DFT results

## cubic AlFrO2 (No. 227)
TASK results
remark: doubtful
mh* (harmonic average over directions): 1.709 m_0